Calculated properties

Formula  Case  Theory  Remark  Gibbs free energy rise ΔG (25 °C, between the two barrier-defining points of ωB97M-V) [kJ/mol]
Si-Ge bond oxidation in an aqueous medium with H<sub>2</sub>O<sub>2</sub> as the oxidizing agent (SiGe represented by a SiF<sub>3</sub>-Ge(GeH<sub>3</sub>)<sub>3</sub> cluster)  stepwise oxidative pathway, 1 M etchant, 3 added explicit waters  B3LYP-D4/C-PCM  this method missed its lab check; ωB97M-V's barriers for Ge and SiGe are far above those from measured etch rates  48.8
the aqueous cleavage of the Hf-O bond of Hf(OH)3-OSi(OH)3 (a cluster model of a silicate of Hf) by HF  3 further explicit waters, etchant at 1 mol/L, a path on which the metal first binds the new group  B3LYP-D4/C-PCM  this method missed its lab check; the metal has fewer neighbors than in many solids, so may react far more easily than its film; the metal may hold too few waters; ωB97M-V's barriers on metals are below measured ones; forms with a further bridge, which can be much lower, were left out  69.2